- SiH2(NEt2)2 adsorbed on bare C54-TiSi2(001), undissociated, 0.64 molecules/nm²: r²SCAN+rVV10 (remark: partly dissociated, with a bond stretched by over 18%; the thin slab distorts; the surface is metastable, as it has a lower form) energy cost of deforming the surface to its adsorbed geometry 0.56 eV, energy cost of distorting the adsorbate from its free geometry to its adsorbed geometry 4.95 eV, E_int between the deformed adsorbate and surface -7.23 eV, nonlocal dispersion contribution to the adsorption energy -0.86 eV
- thin melt-quenched Ta cap on face-centered cubic Cu(111), layer areal density 26 atoms/nm², average of 2 samples, 89 Å² in-plane cell: r²SCAN (remark: not checked against measurements; a learned potential made the layer; so thin a layer can crystallize, which makes the result depend on the cell) fraction of reflected electrons with conserved in-plane wavevector 0.26, interband reflection probability of electrons 0.00
- amorphous InZnO_x (In/Zn = 1/2), O atom (bonded to 3 In and 1 Zn; 3.25 Å from the defect) at an O vacancy (charge +2; the missing O was bonded to 3 In and 1 Zn; nearest metals In at 2.3 Å, Zn at 2.5 Å, In at 2.7 Å, In at 3.2 Å and In at 3.3 Å): r²SCAN (remark: not checked against measurements; a learned potential made the glass; without the cell's charged background, about 0.2 eV higher per unit of positive charge; with the core hole its sign may differ) O 1s BE shift (initial state only) vs. mean O BE of the defect-free film 0.53 eV, O 1s binding energy shift in the initial-state approximation, relative to the same atom without the defect 0.24 eV
- layer of O adatoms on the (111) surface of Ni, slab cell with a surface area of 0.85 nm²: optB88-vdW//rev-vdW-DF2 (remark: not checked against measurements) average formation energy per adsorbate at a coverage of 1.2 nm⁻², relative to gas-phase O₂ -2.50 eV, average formation energy per adsorbate at a coverage of 4.7 nm⁻², relative to gas-phase O₂ -2.50 eV, average formation energy per adsorbate at a coverage of 7.1 nm⁻², relative to gas-phase O₂ -2.28 eV, average formation energy per adsorbate at a coverage of 9.4 nm⁻², relative to gas-phase O₂ -2.12 eV, average formation energy per adsorbate at a coverage of 10.6 nm⁻², relative to gas-phase O₂ -1.97 eV, average formation energy per adsorbate at a coverage of 11.8 nm⁻², relative to gas-phase O₂ -1.86 eV
- gaseous Fe(OH)⁻, anion of: hydroxoiron: ωB97M-V//ωB97X-D3(BJ) spin multiplicity of the ground state 5
- a free-standing (001) film of 6 cation layers cut from polar orthorhombic (Pca21) HfO2, polar axis c, 1×2 cell, with 2 × (OH⁻ added on the positive face and H⁺ added on the negative face), doped with 1 Al for Hf and 1 F for O per 52 Å² cell, dopants in the outermost cation layer at the polarization's positive face: LDA on r²SCAN+rVV10 geometries (remark: the same calculation in r2SCAN+rVV10 missed its lab check) solute segregation energy E_segr from the film's mid-thickness (negative for favourable segregation) -1.267 eV per Al
- Mo(CO)₆ on clean InP(110), undissociated, 0.68 molecules/nm²: r²SCAN+rVV10 shortest bond from adsorbate O to surface In 2.71 Å, maximum adsorption-induced Mo–C bond length change -0.024 Å
- W(110) (clean surface), bis(ethylcyclopentadienyl)ruthenium adsorbed on a full inhibitor layer of bis(dimethylamino)dimethylsilane (bound by SiMe2(NMe2)2 → SiC4H12N* + C2H6N*; 1.3 per nm²), less one molecule per cell,, in-plane cell area 1.48 nm²: r²SCAN+rVV10 (remark: not checked against measurements) molecular adsorption energy, E(surface + molecule) − E(surface) − E(molecule) -3.27 eV
- Al₃Sc (space group Pm3̄m), Co_Sc defect, chemical-potential range limited by precipitation of the pure elements or by vacancies forming spontaneously, without other compounds as competing phases: r²SCAN (remark: not checked against measurements) Co impurity formation energy in the Al-rich limit, referenced to bulk Co 0.63 eV, Co impurity formation energy in the Sc-rich limit, referenced to bulk Co 2.59 eV
- 4H-SiC (space group P6₃mc), vacancy-assisted diffusion of substitutional germanium on silicon sites, path: the lowest for long-range travel, charge 0: HSE (remark: a rival form or path lies close; the pair may not be bound; the supercell may bias an open shell's anisotropy; not checked against measurements) slope of migration energy vs. tensile biaxial strain in the (001) plane -229 meV/%, smallest signed change in migration barrier per unit tensile strain over all orientations, uniaxial stress along [100] -150 meV/%, maximum strain derivative of the migration barrier over orientations, uniaxial stress along [100] (tensile strain positive) 8 meV/%
- YTe2 (space group P4/nmm), r2SCAN structure: r²SCAN + Boltzmann transport with a constant mean free path (remark: this method missed its lab check; without dispersion, so weakly bound layers or chains may lie too far apart; may not be converged; so anisotropic that a polycrystal's value can lie far from the mean; numerically unsure, as it hardly conducts in one direction) ordinary Hall coefficient for B ∥ a and ωcτ ≪ 1 at 295 K (RH < 0 for electrons) -15.5 ×10⁻¹⁰ m³/C, weak-field ordinary Hall constant at 295 K for a c-axis field (positive if hole-like) -0.045 ×10⁻¹⁰ m³/C, orientation-averaged normal Hall coefficient at 295 K (low field, negative for n-type conduction) -10.4 ×10⁻¹⁰ m³/C
- Ru (space group P6₃/mmc), freestanding 0.49-nm-diameter nanowire oriented along the [0001] direction, periodic cell containing 6 atoms: PBEsol on rescaled r²SCAN geometries (remark: this method missed its lab check on elements' work functions) work function 4.58 eV
- 4-layer stack of InSe in AbbA BccB CaaC AbbA stacking, stacking listed bottom to top, anions in uppercase, symmetric dual-gate doping, electronic temperature 300 K, fixed atomic positions, step = top minus bottom vacuum potential, both extrapolated to the midplane between the outermost atoms: r²SCAN+rVV10 (remark: this method missed its lab check) Δφ (3×10¹³ electrons/cm²) -15.3 mV
- otherwise saturated Cl/Si(001)-(2×1) surface, reaction SnCl2(g) → SnCl2* (addition to dangling bonds; the Sn atom bridges the two sites) at the two atoms of one dimer (bare Si and bare Si), A_cell = 2.36 nm²: RPBE//r²SCAN+rVV10 (remark: not checked against measurements) E_rxn of the product vs. separated reactants -0.23 eV
- melt-quenched amorphous InGaZnO₄ (quench rate 270 K/ps), In atom (neighbours O at 2.11, 2.19, 2.21, 2.23 and 2.41 Å; H at 1.76 Å; nearest metal Ga at 3.01 Å; 1.76 Å from the defect) at interstitial H (charge -1; as H on metal; nearest metals In at 1.8 Å, In at 2.8 Å, Zn at 3.1 Å, Ga at 3.1 Å and Zn at 3.3 Å): LAK ΔSCF on r²SCAN geometries (remark: not checked against measurements; a learned potential made the glass; usually not the lowest form at this charge; without the cell's charged background, about 0.2 eV higher per unit of positive charge) ΔBE(In 3d) relative to the In mean in the defect-free film -0.66 eV
- clean m-HfO₂(001), B atom (in BCl2; bonded to 2 Cl, and to 2 O of the surface) of reacted BCl3 (split into BCl2 (on Hf and O) and Cl (on Hf)), adsorption density 0.95 nm⁻²: r²SCAN+rVV10 (remark: the surface is metastable, as it has a lower form; other products may be lower) B-Cl bond length (min) 1.91 Å, length of the longest boron–chlorine bond 2.05 Å, shortest adsorbate–surface B–O distance 1.40 Å, d_max(B–O) to the surface 1.41 Å, height above the topmost non-hydrogen atom of the adsorbate-free surface 0.4 Å